First-principles data

Q: What does r2SCAN give for orthorhombic CaPd5Ga2 (space group Immm)?
A: The average volume of calcium atoms by Bader partitioning is 14.1 Å^3, the average volume of palladium atoms by Bader partitioning is 19.4 Å^3 and the average volume of gallium atoms by Bader partitioning is 13.6 Å^3.